Task: estimate the r2SCAN+rVV10 result for TlGeS2 (Pnma).
Answer: modulus of elasticity in shear 12 GPa and Young's modulus E 31 GPa

Task: estimate the DFT (r2SCAN) result for tistarite (Ti2O3).
Answer: modulus of elasticity in shear 96 GPa and Young's modulus E 254 GPa
When it is measured, the shear modulus is 94.51 GPa (α-Al2O3 type, 296 K, Hill average of single-crystal constants, ultrasonic pulse).

Task: estimate the hybrid DFT (HSE06) result for the barium manganese oxide Ba2MnO3 (C2/c).
Answer: ΔEf -2.39 eV atom⁻¹

Q: What does DFT (r2SCAN) give for the (301) surface of V4Zn5 (I4/mmm)?
A: The vacuum work function is 4.61 eV.

Task: estimate the r2SCAN+rVV10 result for the (010) surface of Ag2CdSiS4 (Pmn21).
Answer: surface energy γ 0.35 J m⁻²

Task: estimate the DFT (r2SCAN) result for Chevrel-phase YMo6S8 (R-3).
Answer: density ρ 5.60 g/cm3, formation energy with respect to competing phases -29 meV per atom, cohesive energy 5.17 eV atom⁻¹ and Fermi-level density of states 0.37 per eV per atom

Q: What does DFT (r2SCAN) give for the zirconium manganese silicide ZrMn4Si2 (P42/mnm)?
A: The maximum magnetic moment on an individual atom is 2.83 μB, the saturation magnetization is 0.00 T, the magnitude of the spin polarization at the Fermi level is 0.00 % and the energy of the lowest non-ferromagnetic order relative to the ferromagnetic state is -202 meV per magnetic atom.

Task: estimate the DFT (r2SCAN) result for the iron cobalt boride Fe2CoB2 (P4/mbm).
Answer: atomic volume 8.7 Å^3/atom

Q: What does DFT (r2SCAN) give for AuCu3-type YIn3 (no spin)?
A: The modulus of elasticity in shear is 25.8 GPa and the Young's modulus E is 67.8 GPa.

Q: What does hybrid DFT (HSE06) give for strontianite (SrCO3)?
A: The computed smallest valence-to-conduction band separation at the same k-point is 6.46 eV.

Task: estimate the an optimally tuned hybrid (PBE-based, with a spin-orbit correction) result for As4S4 (C2/c).
Answer: computed smallest vertical gap minus fundamental gap at the optimally tuned hybrid level 0.16 eV

Q: What does hybrid DFT (HSE06) give for Cu2CdGeTe3S (Cm)?
A: The computed band gap Eg is 0.84 eV.

Task: estimate the DFT (r2SCAN) result for the (111) surface of NaNb6Se8 (I-42m) (remark: perhaps lowered by a distortion).
Answer: surface energy γ 0.40 J m⁻²

Q: What does DFT (r2SCAN) give for antifluorite Mg2Ge?
A: The bulk modulus B0 is 56 GPa.
When it is measured, the bulk modulus is 54.6 GPa (Voigt average from measured stiffnesses).

Task: estimate the DFT (r2SCAN) result for the (110) surface of β-CdP2 (P43212).
Answer: surface energy γ 0.66 J m⁻²

Task: estimate the DFT (r2SCAN) result for antiperovskite MgCo3C (Pm-3m).
Answer: maximum magnetic moment on an individual atom 1.23 μB, saturation magnetization 0.00 T, magnitude of the spin polarization at the Fermi level 0.00 % and energy of the lowest non-ferromagnetic order relative to the ferromagnetic state -34 meV per magnetic atom

Q: What does r2SCAN+U give for Magnéli phase V4O7?
A: The maximum magnetic moment on an individual atom is 1.43 μB, the saturation magnetization is 0.63 T and the energy of the lowest non-ferromagnetic order relative to the ferromagnetic state is 6.8 meV per magnetic atom.

Q: What does DFT (r2SCAN) give for the (110) surface plane of ThAu2Cd intermetallic (Fm-3m)?
A: The surface energy γ is 1.10 J m⁻².

Task: estimate the DFT (r2SCAN) result for calcite-type ScBO3 (R-3c).
Answer: density ρ 3.44 g/cm3, formation energy with respect to competing phases -24 meV per atom and cohesive energy 7.00 eV atom⁻¹
Measurements on ScBO3 (R-3c) find a density of 3.47 g/cm³ (calcite, X-ray).

Q: What does DFT (r2SCAN) give for the (021) surface plane of Cu2HgSnTe3Se (Cm)?
A: The surface energy γ is 0.33 J m⁻².

Q: What does DFT (r2SCAN) give for Y3CoAl3 intermetallic (Cmcm)?
A: The ΔEf is -0.36 eV atom⁻¹.

Task: estimate the r2SCAN+rVV10 result for Ag3SbSe2S2 (C2).
Answer: atomic volume 24.3 Å^3/atom

Q: What does DFT (r2SCAN) give for the bismuth iron oxide Bi2FeO6 (C2/c)?
A: The bulk modulus B0 is 63 GPa.

Task: estimate the r2SCAN+rVV10 result for the (130) surface plane of silver cadmium aluminum telluride AgCdAlTe3 (C2221).
Answer: surface energy γ 0.42 J m⁻²